- Ba2UNiO6 (Fm-3m, No. 225): r2SCAN magnetic moment per atom 0.20 μB/atom
- Zr2FeRh (Cmmm, No. 65): PBEsol magnetic moment per atom 0.18 μB/atom
- SnV2S5Te (P3m1, No. 156), fixed SnMo2S5Te cell: rev-vdW-DF2 magnetic moment per atom 0.16 μB/atom
- Lu2CrAlO6 (P4/mmm, No. 123): mTASK (remark: not the ground state) magnetic moment per atom 0.30 μB/atom
- Fe6InGe (P4/mmm, No. 123), +1.5% [110]/[001] shear strain: HSE06 (remark: doubtful: it relaxed to a cell whose proportions differ from the given one's by over 8%) magnetic moment per atom 2.22 μB/atom
- CrPd4Au3 (I4/mmm, No. 139): LDA magnetic moment per atom 0.41 μB/atom
- CrF5 (C2/m, No. 12): HSE06+D3(BJ) magnetic moment per atom 0.17 μB/atom
- U2TlSe6 (Immm), +3.6% biaxial strain in the (001) plane, other dimensions held: PBEsol (remark: doubtful: the k-mesh, or the interpolation on it, may be too coarse) magnetic moment per atom 0.39 μB/atom
- Mn2Al3Ga3 (C222, No. 21): LDA magnetic moment per atom 0.42 μB/atom
- Co3RuAl2 (Cm), on the lattice of Co3NiAl2: r2SCAN magnetic moment per atom 0.81 μB/atom
- HfFe2Al (Fm-3m): PBEsol magnetic moment per atom 0.22 μB/atom
- FeGa5 (I4/mcm, No. 140): HSE06 magnetic moment per atom 0.38 μB/atom